DFT results

When PtH14C10O4 [P-1, no. 2] is calculated with r²SCAN+rVV10 shifted to the HSE06 gap, the refractive index at long wavelengths is 1.81, the electronic permittivity is 3.26, the refractive index at 589 nm is 1.86, the birefringence at long wavelengths is 0.327, the birefringence at 589 nm is 0.367 and the Abbe number is 19.
When KZnSbS3 [P2_1/m, no. 11] is calculated with r²SCAN+rVV10 shifted to the HSE06 gap, the refractive index at long wavelengths is 2.45, the electronic permittivity is 5.99, the refractive index at 589 nm is 2.66, the birefringence at long wavelengths is 0.398, the birefringence at 589 nm is 0.562 and the onset of direct absorption at 1 per μm is 2.73 eV.
When K2LiNpS4 [P2/m, no. 10] is calculated with r²SCAN shifted to the HSE06 gap, the refractive index at long wavelengths is 2.34, the electronic permittivity is 5.46, the refractive index at 589 nm is 3.34, the birefringence at long wavelengths is 0.390, the birefringence at 589 nm is 1.943 and the onset of direct absorption at 1 per μm is 1.90 eV.
We ran r²SCAN+rVV10 shifted to the HSE06 gap on C2H14N6O6P2Zn [Fdd2, no. 43] and found that its refractive index at long wavelengths is 1.56, its electronic permittivity is 2.43, its refractive index at 589 nm is 1.57, its birefringence at long wavelengths is 0.014, its birefringence at 589 nm is 0.014 and its Abbe number is 56.
When Fe2RuI8 [C2/m] is calculated with r²SCAN+U+rVV10 shifted to the HSE06 gap, the refractive index at long wavelengths is 2.53, the electronic permittivity is 6.41, the refractive index at 589 nm is 2.84, the birefringence at long wavelengths is 0.498, the birefringence at 589 nm is 1.608 and the onset of direct absorption at 1 per μm is 1.67 eV.
When MnFe2Sb2(PO4)6 [R-3] is calculated with r²SCAN+U shifted to the HSE06 gap, the refractive index at long wavelengths is 1.71, the electronic permittivity is 2.92, the refractive index at 589 nm is 1.74, the birefringence at long wavelengths is 0.012, the birefringence at 589 nm is 0.014 and the Abbe number is 33.
When Cu2MnCl4 [Cmmm] is calculated with r²SCAN+U shifted to the HSE06 gap, the refractive index at long wavelengths is 1.94, the electronic permittivity is 3.76, the refractive index at 589 nm is 1.99, the birefringence at long wavelengths is 0.045, the birefringence at 589 nm is 0.048 and the Abbe number is 23.
When Cu2SnTe2 [C2/c, no. 15] is calculated with r²SCAN shifted to the HSE06 gap + SOC, the refractive index at long wavelengths is 4.82, the electronic permittivity is 23.2, the refractive index at 589 nm is 3.84, the birefringence at long wavelengths is 2.024, the birefringence at 589 nm is 1.904 and the onset of direct absorption at 1 per μm is 0.53 eV.